First-principles data

compound, space group, case, theory, result, experimental value
Mg3Cd3Se5Te, #156, -, MS0, computed max. energy gap near EF 0.932 eV; computed electronic gap between occupied and empty levels 0.932 eV, -
InWO4F, #12, -, DD-r²SCANH, computed max. energy gap near EF 8.443 eV; computed electronic gap between occupied and empty levels 8.443 eV, -
Ge2Si3, I41, -, GFN1-xTB (tight binding), computed max. energy gap near EF 0.370 eV; computed electronic gap between occupied and empty levels 0.370 eV, -
Cu2ZnSnS4 (CZTS), #112, -, HSE06, computed max. energy gap near EF 1.289 eV; computed electronic gap between occupied and empty levels 1.289 eV, -
Cs3Au2I (cesium gold iodide), #123, -, TASK, computed max. energy gap near EF 3.507 eV; computed electronic gap between occupied and empty levels 3.507 eV, -
CrSeBr, P3m1, -, LDA, computed max. energy gap near EF 0.924 eV; computed electronic gap between occupied and empty levels 0.924 eV, -
LaTaN2O, Fmm2, "P substituting for N (6-fold site), 1 in 16", HSE06, computed max. energy gap near EF 1.669 eV; computed electronic gap between occupied and empty levels 1.669 eV, "undoped LaTaN2O (perovskite): optical gap 2.0 eV (powder, 298 K, diffuse reflectance onset)"
Ca3MoO6 (calcium molybdenum oxide), #148, "Ta atom occupying a Mo lattice site (site 2 of 2), 1 out of 4", DSH, computed max. energy gap near EF 3.596 eV; computed electronic gap between occupied and empty levels 1.603 eV; net spin magnetization integrated over the cell 1 μ_B; maximum local spin moment 0.194 μ_B, -